DFT results

HSE06 gives the Cr2 La3 N6(101) surface (I4/mmm) (t_film = 11.2 Å) an average DOS within approximately ±0.2 eV of the Fermi level of 0.102 states/eV per atom and a spin polarization near EF of 96.72 %.
vdW-DF-cx gives Pb6S2Te3Se (Cm) (remark: doubtful) a CBM effective mass of 0.13 m_e.
vdW-DF-C09 predicts that Cu1 Mg4 Y1 (Cmmm) has an average DOS within approximately ±0.4 eV of the Fermi level of 0.540 states/eV per atom.
MACE-MPA-0 (machine-learned potential) predicts that a neutral Ti-on-Ni antisite (next to 12 Ni) in Ni7 Ti1 (Fm3̄m) (32-atom cell, Ti-rich growth conditions) has an energy of formation of -2.76 eV.
PBEsol gives VIrCoAl (F-43m) a bulk elastic modulus of 234 GPa.
MACE-MPA-0 (machine-learned potential) predicts that a neutral Cu-site vacancy in Cu1 O5 Ti2 (C2/c) (32-atom supercell, referenced to the pure elements) has an energy of formation of 1.49 eV.
HISS gives a substitutional Sr impurity at the K site (next to 6 Cl) in Au1 Cl4 K5 (C2/m) (1-in-25 replacement) (remark: doubtful: the run may have ended in a false, metastable or unconverged electronic or spin state) a calculated largest Eg near the Fermi energy of 3.253 eV, a total magnetic moment per cell of 1 μB and a maximum atom-resolved spin moment of 0.062 μB.
WC predicts that the (001) surface of TiO2 (Pnma) (4.5 Å film) has an E_vac − E_CBM of 4.22 eV. In experiments on TiO2 (rutile, P42/mnm), the electron affinity is 3.9 eV (approximate).
LDA gives Ag1 Cu2 Sr3 Zn3 (P6̄2c) an average DOS within approximately ±0.4 eV of the Fermi level of 0.593 states/eV per atom.
HSE06 predicts that Mg1 Ni1 Si1 (Pnma) has an average DOS within approximately ±0.4 eV of the Fermi level of 0.285 states/eV per atom.
PBEsol gives Au2 Sb1 Sr2 (Immm) an average DOS within approximately ±0.2 eV of the Fermi level of 0.484 states/eV per atom.
PBEsol predicts that a substitutional Mg impurity at the Ga site (site 1 of 4) in As1 Ga4 N2 P1 (Pm) (1-in-16 replacement) has a substitutional energy of 0.13 eV.
HSE06 gives a neutral V vacancy in VMo7 (R-3m) (32-atom cell) an average DOS within approximately ±0.4 eV of the Fermi level of 0.467 states/eV per atom.
r²SCAN gives the Sc4 Y1(110) surface (I4/mmm) (t_film = 4.7 Å) an avg. NN distance rNN of 3.060 Å, a z_max − z_min of the slab's atomic positions of 2.395 Å and a shortest interatomic distance of 2.998 Å.
PBEsol predicts that Al1 Co1 Ir1 Mn1 (F4̄3m) has an average volume per atom of 12.4 Å^3/atom.
PBEsol predicts that a substitutional Zr impurity at the Nb site (14-fold site) in Mo3 Nb4 W2 (P3̄m1) (1-in-16 replacement) has a substitutional energy of 0.41 eV.